UOI (C2/m) | r2SCAN+rVV10 | formation enthalpy -2.42 eV atom⁻¹
Gd₂NiCuIn (Amm2) | r2SCAN | formation enthalpy -0.44 eV atom⁻¹
YMgIrPd (F-43m) | r2SCAN | formation enthalpy -0.71 eV atom⁻¹
Cr2MnCo (F-43m) | r2SCAN | formation enthalpy 0.03 eV atom⁻¹
ZrTiCS (P3̄m1) | r2SCAN | formation enthalpy -1.45 eV atom⁻¹
CdCoIO₆ (P312) | r2SCAN | formation enthalpy -0.89 eV atom⁻¹
La₄RuPt (C2/c) | r2SCAN | formation enthalpy -0.58 eV atom⁻¹
Mn₃RuN (Pmmm) | r2SCAN | formation enthalpy -0.30 eV atom⁻¹
C₂₀H₂₆Cl₆N₆O₄Pu (P1̄) | r2SCAN+rVV10 | formation enthalpy -0.43 eV atom⁻¹
Ti₆MoCo₅ (Immm) | r2SCAN | formation enthalpy -0.35 eV atom⁻¹
LaPdCuSn2 (P21/m) | r2SCAN | formation enthalpy -0.69 eV atom⁻¹
CsNiS (C2/m) | r2SCAN+rVV10 | formation enthalpy -0.83 eV atom⁻¹
Ti₃SnH (Pm3̄m) | r2SCAN | formation enthalpy -0.44 eV atom⁻¹
SrRhSn (P4/nmm) | r2SCAN+rVV10 | formation enthalpy -0.68 eV atom⁻¹
Cu2IrCl8 (P-1) | r2SCAN+rVV10 | formation enthalpy -0.72 eV atom⁻¹
C₁₀H₁₈O₄Sn₂ (P1̄) | r2SCAN+rVV10 | formation enthalpy -0.28 eV atom⁻¹
C₁₀H₄F₂I₂N₂ (C2/c) | r2SCAN+rVV10 | formation enthalpy -0.09 eV atom⁻¹
YZr₂Pt₉ (P4/mmm) | r2SCAN | formation enthalpy -1.11 eV atom⁻¹
Li4ThSe4 (C2/m) | r2SCAN | formation enthalpy -1.60 eV atom⁻¹
Na₃Fe₂SnO₆ (C2) | r2SCAN+U | formation enthalpy -1.84 eV atom⁻¹
InGaIrO₆ (P3̄1c) | r2SCAN | formation enthalpy -1.37 eV atom⁻¹
Ac₄RhIr₂ (C2/m) | r2SCAN | formation enthalpy -0.69 eV atom⁻¹
Sn₂SbSe₆ (C2/m) | r2SCAN+rVV10 | formation enthalpy -0.35 eV atom⁻¹
Cu₄MnSi₂S₇ (C2) | r2SCAN | formation enthalpy -0.65 eV atom⁻¹
CsYCdF6 (Imma) | r2SCAN | formation enthalpy -3.42 eV atom⁻¹
RbCdPdF₆ (Imma) | r2SCAN | formation enthalpy -2.19 eV atom⁻¹
BaZn₂GaSn (I4mm) | r2SCAN | formation enthalpy -0.43 eV atom⁻¹
La2FePt3Ge4 (P-4m2) | r2SCAN | formation enthalpy -0.90 eV atom⁻¹
Hf₄NiZn (P4/mcc) | r2SCAN | formation enthalpy -0.22 eV atom⁻¹
Ti₄VGa₃ (I4/mcm) | r2SCAN | formation enthalpy -0.49 eV atom⁻¹
Pd₈Sn₂Sb (Immm) | r2SCAN | formation enthalpy -0.45 eV atom⁻¹
BaIrV₂O₈ (P3̄) | r2SCAN | formation enthalpy -2.31 eV atom⁻¹